First-principles data

* NbTaLiNaO6 (space group No. 146), (1,1) superlattice: MACE-MPA-0+D3(BJ) (machine-learned potential) ΔH_f -2.75 eV per atom
* CdBr2, nanosheet, untwisted bilayer, Br over a subsurface Br site of the other layer: HSEsol CBM depth below vacuum 3.88 eV
* SnS2, nanosheet, bilayer, parallel stacking, S over S: PBE+D3(BJ) ionization potential (IP) 6.74 eV
* BiSnSbTe4, nanosheet: r2SCAN+rVV10 (remark: doubtful) CBM depth below vacuum 4.40 eV
* HfSeTe, nanosheet: PBE DOS within ~0.2 eV of E_F 0.203 states/eV per atom
* AlAsS2Se2 (space group No. 81): LDA hole effective mass (harmonic mean over directions) 0.625 m_0
* Ga2InScO6 (space group No. 164), (1,1) superlattice: PBE ΔH_f -2.21 eV per atom
* Ni2Pt2Co2FeMn (space group No. 47), (2,2) superlattice: BLYP net magnetic moment μ 1.48 μ_B/atom
* 4H-ZnSe: PBEsol hole effective mass (harmonic mean over directions) 0.249 m_0; vs expt.: ZnSe (F-43m): hole mass = 0.6 m_e (density-of-states)
* W4S4Se3Te (space group No. 6): LDA (VWN) calculated electronic band gap 0.74 eV
* Mg4SiGe (space group P4/mmm), 1 + 1 superlattice: PBE (remark: doubtful: it includes the strain energy of another functional's geometry) ΔH_f -0.21 eV per atom
* BiSbSeTe2, sheet, two layers, turned 180°, Te over Bi: PBE+D3(BJ) (remark: doubtful) CBM depth below vacuum 5.00 eV
* TaZrSi2 (space group No. 31): PBEsol ΔH_f -0.75 eV per atom
* InGaO2, sheet, two layers, turned 180°, O over In: PBE+D3(BJ) bilayer E_bind per unit area 0.563 J/m²
* Pt2Co4IrPd (space group No. 13), (2,2) superlattice: PBE (remark: doubtful: it includes the strain energy of another functional's geometry) ΔH_f 0.06 eV per atom
* WMoTa2CN (space group No. 6), (1,1) superlattice: r2SCAN DOS within ~0.4 eV of E_F 0.451 states/eV per atom
* ZnSnSe2, nanosheet: PBE+D3 calculated electronic band gap 1.31 eV
* YLaCF (space group No. 160), (1,1) superlattice: PET-MAD-S 1.6 (machine-learned potential) atomic volume 18.1 A^3/atom
* CoNiSi4 (space group R-3m): LDA DOS within ~0.4 eV of E_F 0.179 states/eV per atom
* Bi2Te3, nanosheet, bilayer, 180° twist, Te on top of Te: LDA CBM depth below vacuum 4.63 eV
* HfSe2, nanosheet, two monolayers stacked with a 180° twist, selenium above hafnium: PBE+D3(BJ) bilayer E_bind per unit area 0.381 J/m²
* In2Al4As4BiP (space group No. 156), (1,1) superlattice: PET-OMat-S (machine-learned potential) modulus of rigidity (Hill average) 26.91 GPa, polycrystalline Young's modulus (Hill) 69.55 GPa, elastic tensor component C11 93.73 GPa, elastic tensor component C12 36.08 GPa, elastic tensor component C13 34.19 GPa, elastic tensor component C33 106.8 GPa
* HfZrTi2Si2Ge2 (space group Pm), 2 + 2 superlattice: r2SCAN ΔH_f -0.78 eV per atom
* NiPdSi2 (space group No. 31): PBE ΔH_f -0.46 eV per atom
* Zn2HgCdSe4 (space group No. 156), (1,1) superlattice: PET-OMat-S (machine-learned potential) atomic volume 26.9 A^3/atom
* FeCrC2 (space group No. 187): PBE density ρ 5.677 g/cc, nearest-neighbor distance averaged over all atoms 1.936 Å, lattice parameter a 3.353 Å, lattice parameter c 3.962 Å, average nearest-neighbor distance around C (CN = 4) 1.947 Å
* WMoSe2Te2 (space group No. 187), (1,1) superlattice: PBE+D3(BJ) elastic tensor component C13 15.03 GPa, elastic tensor component C33 71.36 GPa, elastic tensor component C44 28.14 GPa, Hill-averaged Poisson ratio 0.181
* marcasite FeS2 (space group Pnnm): PBEsol (remark: doubtful) mean electronic dielectric constant ε_∞ 20.18, orientationally averaged refractive index in the long-wavelength limit 4.492; vs expt.: FeS2 (Pa-3): electronic permittivity = 21.32 (infrared reflectivity oscillator fit), refractive index = 3.07
* TaNbO4F2 (space group Pmma), 2 + 2 superlattice: PBEsol density ρ 5.159 g/cc, nearest-neighbor distance averaged over all atoms 1.953 Å, lattice parameter a 5.454 Å, b 4.068 Å, lattice parameter c 10.91 Å, average nearest-neighbor distance around Ta (CN = 6) 1.966 Å
* FeBr2, nanosheet, bilayer, 0° twist, Br atop Fe: PBE net magnetic moment μ 1.33 μ_B/atom
* AlScN2 (space group No. 12): SevenNet-0 (machine-learned potential) ΔH_f -1.51 eV per atom
* NbLiNCl (space group No. 187): PW91 (remark: doubtful) DOS within ~0.4 eV of E_F 0.423 states/eV per atom